We ran r²SCAN on V₄Se₄S₅I₄ (space group P4/nmm, No. 129) (bands: r2scan) and found that its width W of the frontier d bands is 0.56 eV, its strongest hopping in the frontier d bands is 0.110 eV, its dimensions in which the strong hoppings join the ions is 2 and its spread of the frontier d orbitals' levels is 0.00 eV. When NaNbO₂ (space group P6₃/mmc, No. 194) is calculated with HSE06, the net magnetic moment is 0.00 μB per atom.